Crystal, Symmetry, Method, Result, lab value
Nb2AsP, Imm2, SevenNet-l3i5 (machine-learned potential), GH 90.06 GPa; E_VRH 230.6 GPa, -
monoclinic In3Ga3As2P3Sb, "Pm, #6", PET-OMat-S (machine-learned potential), GH 31.68 GPa; E_VRH 79.71 GPa; highest Γ-point phonon frequency of the simulation cell 309.3 cm⁻¹; alloy formation enthalpy from the Pm parent compounds In3Ga3As5Sb and In3Ga3P5Sb 4.180 meV/atom; ν (Hill average) 0.258; Vickers hardness (empirical model) 4.784 GPa, -
SrLa2S2Se2, Cc, SevenNet-0 (machine-learned potential), GH 22.48 GPa; E_VRH 59.38 GPa; ν (Hill average) 0.320, -
zinc-blende CdS, F-43m, PET-OMAD-S+D3(BJ) (machine-learned potential), GH 15.51 GPa; E_VRH 43.11 GPa; second-order elastic constant C11 75.86 GPa; second-order elastic constant C12 59.39 GPa; second-order elastic constant C44 23.67 GPa; ν (Hill average) 0.389, "CdS (P63mc): Young's modulus = 41 GPa (polycrystal, 298 K); CdS (hexagonal, P63mc): shear modulus = 15 GPa (293 K, polycrystal average from single-crystal data), Poisson's ratio = 0.38 (293 K, polycrystal average from single-crystal data)"